Calculated properties

Q: What does LDA give for CHf3N3V (Pmmm, no. 47) (remark: doubtful)?
A: The net magnetic moment is 0.17 μB per atom.

Task: estimate the BEEF-vdW result for Eu2Pd3 (Immm, no. 71).
Answer: net magnetic moment 2.79 μB per atom

Q: What does r2SCAN+rVV10 give for AuCoNa2O4 (Cm, no. 8) (ε_biax = +0.75% in the (100) plane)?
A: The net magnetic moment is 0.00 μB per atom.

Q: What does HISS give for C4CrSi2W (P3m1, no. 156)?
A: The net magnetic moment is 0.31 μB per atom.

Task: estimate the r2SCAN result for FePt2Sc (C2/m, no. 12).
Answer: net magnetic moment 0.70 μB per atom

Task: estimate the r2SCAN+rVV10 result for AgNi2VS4 (P-42m) (+2.4% uniaxial strain along [110]).
Answer: net magnetic moment 0.25 μB per atom

Task: estimate the r2SCAN result for ordered Zr0.5Ti0.5Fe2 (F-43m, no. 216) (remark: doubtful).
Answer: net magnetic moment 1.16 μB per atom

Q: What does PBEsol give for Mn6MoPt3W2 (C2/m, no. 12)?
A: The net magnetic moment is 0.45 μB per atom.

Q: What does OFR2 give for Hg2MnZnS2Se2 (P1)?
A: The net magnetic moment is 0.00 μB per atom.

Q: What does HSE06 give for MoO2Y2 (I4/mmm, no. 139) (remark: not the ground state)?
A: The net magnetic moment is 0.80 μB per atom.

Task: estimate the r2SCAN result for AgFe4Pd6Zn (I4/mmm, no. 139).
Answer: net magnetic moment 1.20 μB per atom

Task: estimate the SCAN+rVV10 result for Eu2O2Se (P-3m1).
Answer: net magnetic moment 2.40 μB per atom

Q: What does MS1 give for CuInPd4 (P3m1, no. 156) (remark: doubtful: a missing or small moment may come from starting with too little spin, or none)?
A: The net magnetic moment is 0.00 μB per atom.

Task: estimate the LDA result for CrPb2 (P6_222, no. 180) (remark: not the ground state).
Answer: net magnetic moment 1.40 μB per atom

Task: estimate the PBEsol+SOC result for CoCuIn2 (P4/mmm, no. 123) (remark: not the ground state).
Answer: net magnetic moment 0.17 μB per atom

Task: estimate the HSE06 result for CoO7P2Zn (P1, no. 1).
Answer: net magnetic moment 0.27 μB per atom